DFT results

crystal	space group	method	result
Zr10CrSb4As	I422	DFT (r2SCAN)	max. atomic-sphere spin moment m_s 2.83 Bohr magnetons
V4O13As2	P1	DFT (r2SCAN)	pressure coefficient of the band gap dE_g/dP -7.3 meV/GPa; theoretical band-gap deformation potential dE_g/d ln V 0.78 eV; theoretical volume deformation potential of the minimum direct band gap 0.48 eV; d ln μ/d ln V of the magnetic moment μ 0.24; K 107 GPa
SnRh5Mg2Si2	P4/mbm	DFT (r2SCAN)	theoretical bandgap 0.00 eV
Mo2MgBa3O9	C2	r2SCAN+U	m*_h,b 2.4 m0; c-axis hole mass m_h,c 3.3 m0; effective hole mass m_h along the reciprocal axis a* 7.7 m0